DFT results

Q: What does PBEsol give for NiPt2RuGe4 (Pm) (uniaxially strained by -3% along [010])?
A: The lattice parameter along the a axis is 5.584 angstrom, the b-axis lattice constant is 3.469 angstrom, the c-axis length is 6.222 angstrom, the density is 11.58 g/cm³, the mean nearest-neighbour distance is 2.441 angstrom and the smallest first-neighbour distance of ruthenium is 2.476 angstrom.

Q: What does rev-vdW-DF2 give for CdSnO2 (Pm)?
A: The lattice parameter along the a axis is 3.814 angstrom, the b-axis lattice constant is 3.659 angstrom, the c-axis length is 5.297 angstrom, the density is 6.079 g/cm³, the mean nearest-neighbour distance is 2.141 angstrom and the β (conventional cell) is 103.5 deg.

Task: estimate the PBE result for ordered Mg0.5Zn0.5Se (R-3m) (uniaxially strained by +2% along [0001]).
Answer: lattice parameter along the a axis 3.833 angstrom, c-axis length 19.22 angstrom, density 5.044 g/cm³, mean nearest-neighbour distance 2.716 angstrom, smallest first-neighbour distance of selenium 2.701 angstrom and longest Se–X distance (X = first-shell neighbor) 2.764 angstrom

Task: estimate the r²SCAN result for Ni4CuAl5 (P4/m).
Answer: lattice parameter along the a axis 6.473 angstrom, c-axis length 2.847 angstrom, density 6.029 g/cm³ and mean nearest-neighbour distance 2.481 angstrom